Formula; Symmetry; System; Functional; Remark; Result; experiment
La5Pd2Al; Fmmm; Ge substituting for Al, 1 in 4; MACE-MPA-0 (machine-learned potential); -; ΔE_sub -1.1 eV; -
monoclinic In₃Pt₂Y₂; C2/m, #12; neutral vacant platinum site, 28-atom simulation cell, with respect to the elemental phases; PET-MAD-S 1.6 (machine-learned potential); -; ΔE_f 2.3 eV; -
orthorhombic B₈N₃P₄As; Pmm2, #25; neutral vacant boron site (site 2 of 6), 64-atom simulation cell, with respect to the elemental phases; HSE06; doubtful: it includes the strain energy of another functional's geometry; ΔE_f 2.9 eV; -
FePbO3; R-3; sheet, 2 layers; rev-vdW-DF2; doubtful; vacuum work function 3.7 eV; -
tetragonal InBa₂O₃F; P4/nmm, #129; (100) facet, 10.4 Å thick film; sX-LDA; -; IP 4.9 eV; -
monoclinic ZnCd₂SSe₂; Pm, #6; neutral vacant zinc site (next to 2 S and 2 Se), 48 atoms/cell; PBEsol; -; "calculated largest eigenvalue gap in the neighborhood of the Fermi level 0.814 eV; calculated energy gap between occupied and unoccupied states 0.000 eV"; -
tetragonal TaTi₂Ge₂; P4/mbm, #127; -; PET-OMAD-S (machine-learned potential); -; "elastic tensor component C44 97.56 GPa; Poisson's ratio (Hill) 0.252; polycrystalline longitudinal sound velocity 5.518 km s⁻¹; isotropic aggregate V_S 3.179 km s⁻¹; θ_D from elastic constants 420.1 K"; -
tetragonal Al₄Y₅La; P4/mmm, #123; -; MACE-MPA-0 (machine-learned potential); -; lowest ω_opt(Γ) (< 0 if imaginary) 49.91 cm-1; -
orthorhombic Al₅AgW₂Ti; Fmm2, #42; (010) facet, 13.5 Å thick film; WC; -; vacuum work function 4.3 eV; -
monoclinic Ga₃P₂As; C2/m, #12; -; LDA; -; calculated energy band gap 0.5 eV; -
tetragonal Ga₂Rh₂Y; P4/nmm, #129; (100) facet, 8.4 Å thick film; HSE06; doubtful: it includes the strain energy of another functional's geometry; γ_surf 1.5 J/m²; -
monoclinic ordered MoTa₀.₅Nb₀.₅As₃; Cm, #8; -; MACE-MPA-0 (machine-learned potential); -; "isotropic aggregate V_S 2.930 km s⁻¹; θ_D from elastic constants 368.0 K"; -
monoclinic ordered BeMg₂Te₀.₅SeS₁.₅; Cm, #8; -; MGGAC; -; calculated energy band gap 2.7 eV; -
chalcopyrite SnCdSb₂; -; (110) facet, 18.4 Å thick film; HSE06; -; calculated lowest direct band-gap energy E_dir 0.755 eV; -
monoclinic Cs₂H₄AsPO₈; C2, #5; -; HSE06; -; calculated energy band gap 6.3 eV; -
LiYW2O8; P2/c; Hg substituting for Li, 1 in 4; HSE06; -; "calculated largest eigenvalue gap in the neighborhood of the Fermi level 3.458 eV; calculated energy gap between occupied and unoccupied states 0.782 eV; net spin magnetization integrated over the cell 1 Bohr magnetons; largest local spin magnetic moment μ_spin 0.232 Bohr magnetons"; -
MnAu7; I4/mmm; neutral Mn interstitial, 32-atom cell, Au-rich; optPBE-vdW; doubtful: it includes the strain energy of another functional's geometry; ΔE_f 2.9 eV; -
monoclinic Al₂Si₂O₇; P2₁/c, #14; -; PBEsol; -; θ_D from elastic constants 753.9 K; -
hexagonal HfTe; P6̄m2, #187; -; PBEsol; -; average volume per atom 23 Å³/atom; -
orthorhombic W₃GeSi₅; Fmm2, #42; silicon-site bismuth (next to 1 Ge, 4 Si and 5 W), 1 out of 15; r²SCAN+D3(BJ); -; N(E) within ~0.4 eV of E_F 0.158 states/eV per atom; -
tetragonal Sc₂Ge; P4/nmm, #129; (100) facet, 10.1 Å thick film; r2SCAN; -; N(E) within ~0.2 eV of E_F 0.872 states/eV per atom; -
monoclinic Ga₄In₂TeS₃Se₂; Cm, #8; -; r²SCAN-L; doubtful: it includes the strain energy of another functional's geometry; formation energy from the elements -0.6 eV/atom; -
monoclinic ordered Sb₂SSe₀.₅Te₁.₅; Cm, #8; nanosheet, 1-layer slab; sX-LDA; doubtful; IP 6.4 eV; -
CaPtAs; Pmc21; Hf substituting for Ca (next to 4 As and 6 Pt), 1 in 8; WC; -; calculated energy gap between occupied and unoccupied states 0.000 eV; -
monoclinic Cd₂MgSeTe₂; Cm, #8; neutral vacant selenium site (next to 2 Cd and 2 Mg), 36 atoms/cell; HSE06; -; "calculated largest eigenvalue gap in the neighborhood of the Fermi level 1.913 eV; calculated energy gap between occupied and unoccupied states 1.913 eV"; -
tetragonal CoFe₄Si; P4/mmm, #123; (110) facet, 7.9 Å thick film; HISS; doubtful: it includes the strain energy of another functional's geometry; γ_surf 1.7 J/m²; -
La2Zr2O7; Fd-3m; C substituting for O (next to 4 La), 1 in 28; r2SCAN; -; ΔE_sub 9.9 eV; -
Cu3Sn; P63/mmc; -; r2SCAN; -; "a 5.542 Å; cell length c 4.241 Å; crystal density 9.106 g/cm³; average nearest-neighbor distance ⟨d_NN⟩ 2.612 Å; mean interatomic distance between tin and its 12 nearest neighbouring atoms 2.750 Å"; Cu3Sn (phase not stated): density 8.9 g/cm³ (298 K)
tetragonal InPd₂Gd₂; P4/mbm, #127; (100) facet, 3.8 Å thick film; r2SCAN; -; total magnetic moment per atom 3.0 μB per atom; -
tetragonal InAu₂Ni; I4/mmm, #139; (100) facet, 6.1 Å thick film; r2SCAN; -; "average nearest-neighbor distance ⟨d_NN⟩ 2.739 Å; slab thickness d between the centres of the outermost atoms 4.664 Å; smallest interatomic separation 2.614 Å"; -
trigonal ZnCdMgSe₃; P3m1, #156; selenium-site phosphorus (next to 1 Cd and 3 Mg), 1 out of 12; PBEsol; -; ΔE_sub 2.6 eV; -
tetragonal Sn₄AuCo; P4/mmm, #123; (101) facet, 11.1 Å thick film; r²SCAN+rVV10; -; N(E) within ~0.2 eV of E_F 0.464 states/eV per atom; -